Calculated properties

Task: estimate the GGA-PBEsol result for Y3PS2 [P-3m1, #164].
Answer: single-crystal elastic constant C33 148.2 GPa, single-crystal elastic constant C44 85.20 GPa, Poisson's ratio (Hill) 0.252, polycrystalline longitudinal elastic wave velocity vl 6.080 km s⁻¹, aggregate shear-wave velocity VS 3.500 km s⁻¹ and elastic Debye temperature θD 420.3 K

Q: What does rVV10 give for BiTeSe4 [P2/m, #10]?
A: The incompressibility is 37 GPa.

Task: estimate the GGA-PBEsol result for Mo13Nb2Ta [P4/mmm, #123] (remark: doubtful).
Answer: density of electronic states g(E) within roughly 0.4 eV on either side of the Fermi level 0.486 states/eV per atom

Q: What does HSE give for the Zr(Ta) defect in ZnFe4Ta [F-43m, #216] (1 out of 4) (remark: doubtful)?
A: The substitutional energy is -0.62 eV.

Q: What does HSE give for the Hg(Cd) defect in CdMgRb2F6 [Fm-3m, #225] (1 out of 4)?
A: The substitutional energy is 2.59 eV.

Q: What does r²SCAN give for the Cu(Al) defect in hcp Al (1 out of 36) (remark: doubtful)?
A: The density of electronic states g(E) within roughly 0.4 eV on either side of the Fermi level is 0.352 states/eV per atom.

Q: What does DFT-LDA give for the Ir(Pt) defect in AuPd6Pt [P4/mmm, #123] (1 out of 4) (remark: doubtful: it includes the strain energy of another functional's geometry)?
A: The substitutional energy is 0.48 eV.

Q: What does HSE give for the neutral V(In) defect (next to 3 In and 6 Ni) in Sn3In3Ni5Rh [Pmm2, #25] (pure-element reservoirs, 24-atom supercell) (remark: doubtful: it includes the strain energy of another functional's geometry)?
A: The E_f is 2.07 eV.

Q: What does SOGGA give for a neutral Co-on-Ga antisite (site 1 of 3) in MnCo3Ga2 [P-3m1] (36-atom cell, from the pure elements) (remark: doubtful: it includes the strain energy of another functional's geometry)?
A: The E_f is 1.73 eV.

Q: What does RS-DDH give for the Ba(Ra) defect in MgRa2Sb2 [Ibam, #72] (1 out of 12)?
A: The calculated largest gap near EF is 1.229 eV and the calculated ε(lowest unoccupied) − ε(highest occupied) is 1.229 eV.

Task: estimate the HSE result for a VZnO3(010) slab [Cmcm, #63] (film 20.3 angstroms in thickness).
Answer: surface energy σ 0.72 J m⁻²

Q: What does GGA-PBEsol give for In4Ni4CaNa [P-1, #2]?
A: The density of electronic states g(E) within roughly 0.4 eV on either side of the Fermi level is 0.623 states/eV per atom, the isotropic shear modulus μ (Hill approximation) is 25.18 GPa, the E_VRH is 67.11 GPa, the highest Gamma-point phonon wavenumber of the calculated cell is 267.6 1/cm, the NaNi2In2–CaNi2In2 mixing energy (C2/m endmembers as reference) is -0.552 meV per atom and the Poisson's ratio (Hill) is 0.333.

Task: estimate the PET-OMat-S (machine-learned potential) result for Nb3Ta4 [C2/m, #12].
Answer: volume per atom 18.3 Å^3/atom

Q: What does TM give for InAu4 [I4/m, #87] (remark: doubtful: it includes the strain energy of another functional's geometry)?
A: The ΔHf is -0.12 eV per atom.

Task: estimate the GGA-PBEsol result for the B(Ge) defect in orthorhombic ZnGeN2 [Pna2_1, #33] (1 out of 8).
Answer: substitutional energy 0.88 eV

Q: What does BEEF-vdW give for a BiRhBaO6(11-20) slab [P312, #149] (film 8.1 angstroms in thickness)?
A: The electron affinity (EA) is 6.26 eV.

Q: What does HSE give for a neutral Os vacancy in Li4OsH6 [R-3c] (44-atom cell, from the pure elements) (remark: doubtful: it includes the strain energy of another functional's geometry)?
A: The E_f is 6.24 eV.

Q: What does r²SCAN give for the Lu(Y) defect in ZnPd4Sc2Y [R-3m, #166] (1 out of 4)?
A: The density of electronic states g(E) within roughly 0.4 eV on either side of the Fermi level is 0.586 states/eV per atom.

Task: estimate the DFT-LDA result for In4Ag3Ba [P4/mmm, #123].
Answer: density of electronic states g(E) within roughly 0.4 eV on either side of the Fermi level 0.450 states/eV per atom

Task: estimate the GGA-PBEsol result for the neutral V(N) defect in spinel SnGe2N4 (pure-element reservoirs, 28-atom supercell).
Answer: E_f 1.79 eV

Task: estimate the HISS+SOC result for the (110) surface of Cs2KRhCl6 [Fm-3m] (7.4 Å film).
Answer: ionization potential 7.14 eV

Q: What does BEEF-vdW give for GaPt3Ba3 [P-1, #2]?
A: The density of electronic states g(E) within roughly 0.4 eV on either side of the Fermi level is 0.456 states/eV per atom.

Task: estimate the HSE result for Zn6NiIrBa2 [R-3m, #166] (remark: doubtful: it includes the strain energy of another functional's geometry).
Answer: ΔHf -0.31 eV per atom

Q: What does r²SCAN give for a neutral Y-on-Ba antisite (site 1 of 2) in Ba3Y2MoO9 [P-3m1] (30-atom cell)?
A: The total magnetic moment per cell is 1 μB and the largest on-site spin moment is 0.307 μB.

Task: estimate the r2SCAN+SOC result for a SnCu2Sc2(110) slab [Cmmm, #65] (film 7.9 angstroms in thickness).
Answer: surface energy σ 1.56 J m⁻²

Task: estimate the HSE result for a BiAgBaSe3(010) slab [P2_1/m, #11] (film 6.4 angstroms in thickness).
Answer: surface energy σ 0.51 J m⁻²

Q: What does HSE give for the (100) surface of HfAsP [P4/nmm] (3.6 Å film) (remark: doubtful: it includes the strain energy of another functional's geometry)?
A: The surface energy σ is 0.83 J m⁻².

Task: estimate the GGA-PBEsol result for the As(Se) defect (8-fold site) in ZrSe2 [P4/nmm, #129] (1 out of 16) (remark: doubtful: it relaxed to a cell whose proportions differ from the given one's by over 8%).
Answer: density of electronic states g(E) within roughly 0.4 eV on either side of the Fermi level 0.537 states/eV per atom

Q: What does HSE give for the neutral Hf(i) defect in HfCs2BrI5 [I4mm, #107] (36-atom simulation cell)?
A: The calculated largest gap near EF is 0.889 eV, the total magnetic moment per cell is 2 μB and the largest on-site spin moment is 0.618 μB.

Q: What does DFT-LDA give for PbInTe [C2/m, #12]?
A: The density of electronic states g(E) within roughly 0.4 eV on either side of the Fermi level is 0.234 states/eV per atom.

Q: What does MACE-MPA-0 (machine-learned potential) give for the In(Ag) defect (10-fold site) in Ag3Ba5 [Fmmm, #69] (1 out of 12)?
A: The substitutional energy is -0.52 eV.

Q: What does DFT-LDA give for the Co(Si) defect (site 1 of 3) in open-framework Si (Si24) (1 out of 60)?
A: The total magnetic moment per cell is 0.991 μB and the largest on-site spin moment is 0.597 μB.